formula	space group	case	method	remark	result
reaction CH4* → CH3* + H* on Al-terminated γ-TiAl(110) precovered with 10.2 CH3 per nm²	-	1.37 nm² cell	harmonic transition-state theory on r2SCAN+rVV10//rev-vdW-DF2	the same calculation in rev-vdW-DF2 missed its lab check on clean surfaces' barriers; the surface itself rearranges; the layer rearranges into a lower form than its reference; the layer has a lower arrangement that the search missed; counts from the reactant's rearranged layer; may include a further rebuilding of the surface; the slab's lower magnetic state isn't used	decadic logarithm of the forward rate coefficient in s⁻¹ at 200 °C -12.7; decadic logarithm of the forward rate coefficient in s⁻¹ at 300 °C -8.9; decadic logarithm of the forward rate coefficient in s⁻¹ at 400 °C -6.2
gas-phase dissociative ionization e⁻ + IrCp(CO)(NCMe) → IrCp(NCMe) + CO⁺ + 2 e⁻	-	NCMe: acetonitrile	PBE0-D3(BJ)//ωB97X-D3(BJ)	not checked against measurements	thermochemical threshold at 0 K 15.83 eV
amorphous InGaZnO_x (In/Ga/Zn molar ratio 2/3/1)	-	O atom (bonded to 2 In and 1 Ga; 3.78 Å from the defect) at interstitial H (charge +1; as a hydroxyl; nearest metals Ga at 2.4 Å, Ga at 2.5 Å, In at 2.7 Å, Ga at 2.9 Å and Ga at 3.0 Å)	r2SCAN meta-GGA	such values missed their lab check; a learned potential made the glass	¹⁷O quadrupole coupling C_Q (eQV_zz/h) 6.21 MHz; quadrupolar asymmetry 0.41
beta-Si3N4	P6_3/m	Ba_Si center	HSE06 hybrid DFT	the host's gap may be too narrow	trap level E_t − E_v (0/+) 0.53 eV; trap depth E_c − E_t (0/+) 5.24 eV; trap level E_t − E_v (-/0) 1.06 eV; trap depth E_c − E_t (-/0) 4.71 eV
N vacancy plus F close to the interface between Al2O3 and the (0001) face of Al0.25Ga0.75N	-	4.0 Å into the Al0.25Ga0.75N from interface 1, the Ga face, (0001), of Al0.25Ga0.75N against Al2O3	r2SCAN meta-GGA	one site in one model; not checked against measurements	E_bind of F (isolated-atom reference, positive = stable against loss of the atom), same charge +2 with and without the atom 7.12 eV; E_bind of F (isolated-atom reference, positive = stable against loss of the atom), same charge +1 with and without the atom 5.03 eV; E_bind of F (isolated-atom reference, positive = stable against loss of the atom), same charge 0 with and without the atom 6.03 eV; F binding energy E_b (free-atom reference, E_F at the Al0.25Ga0.75N VBM, positive = bound) 7.11 eV; E_b vs. free F atom (E_F = E_v + E_g/2 in Al0.25Ga0.75N, > 0 if bound) 5.74 eV; binding energy with respect to free atomic fluorine for a Fermi level at the Al0.25Ga0.75N conduction-band edge (positive means favourable) 6.03 eV
amorphous Al2O3 surface at a coverage of 7.2 OH per nm²	-	C atom (in C11H24N3Zr; bonded to H, 2 C and Zr; one of 5 alike) of reacted ZrCp(NMe2)3 (turned into C11H24N3Zr (with H from the slab, on O)), coverage 0.45 per nm²	PBEsol ΔSCF on r2SCAN+rVV10 geometries	its lab check passed, but had no case like this; one small patch, and a learned potential made the glass; the surface is metastable, as it has a lower form; other products may be lower	binding energy E_b of the carbon 1s level with respect to the vacuum level of the surface without adsorbates (calibrated to one measured line) 290.37 eV
amorphous In-Ga oxide (In:Ga = 1:1)	-	H atom (neighbours Ga at 1.69 Å (which has 4 O), In at 2.03 Å (4 O); nearest O at 2.53 and 2.54 Å) at an O vacancy with one H 4.3 Å away (charge -1; as H on metal; the missing O was bonded to 1 In and 2 Ga; the metals nearest to the vacant site are Ga at 1.6 Å, Ga at 1.7 Å, In at 1.8 Å, Ga at 2.7 Å and Ga at 4.2 Å)	LAK on r2SCAN geometries	such values missed their lab check, which had only other elements; a learned potential made the glass; metals trap two of the electrons, and in HSE06 such forms are almost never as stable as charge +1	C_Q(²H) 0.076 MHz; quadrupolar asymmetry 0.07
Co3 cluster adsorbed on Si(111) with 1 ML H (H to top Si atom ratio of 1:1)	-	lowest form found, including any reaction with the surface	r2SCAN+rVV10	this method missed its lab check; an atom lies within the surface; the lowest form lies wholly beneath the top layer; it reacts with the surface, and a lower structure may well be missing	cluster binding energy per atom vs. separated adatoms on the surface (positive = bound) 0.37 eV
ordered Hf0.5Zr0.5O2	P-1	Ba_Zr center, an ordered alloy	r2SCAN with HSE06 band edges	-	maximum stable charge state 4 e; lowest stable defect charge state -2 e
an extra Ir atom in densified amorphous SiO2	-	charge +3, Fermi level at mid-gap, mean over cells' lowest sites	PBEsol on r2SCAN geometries	not checked against measurements; the glass is a bond-switching model	formation energy in the Ir-rich limit (bulk Ir reference) 10.05 eV; E_sol vs. isolated Ir atom 1.68 eV
hydroxylated m-HfO2(-111) surface with 2.3 nm⁻² terminal and 2.3 nm⁻² bridging OH	-	reaction O-H* + O-SiH(NMe2)2* → (O)2SiH(NMe2)* + HNMe2 (later ligand exchange; following O-H* + SiH(NMe2)3 → O-SiH(NMe2)2* + HNMe2; the grafted Si is bonded to one O of the surface), 1.31 nm² cell	r2SCAN+rVV10	not checked against measurements	energy of reaction to the separated products at the best site found 0.10 eV
a-Ga-Zn-O (cation ratio Ga:Zn = 5:1)	-	O atom (bonded to 3 Ga at 1.81 to 2.00 Å), defect-free, quenched sample 6	r2SCAN meta-GGA	such values missed their lab check; a learned potential made the glass	¹⁷O quadrupole coupling C_Q (eQV_zz/h) 5.05 MHz; quadrupolar asymmetry 0.58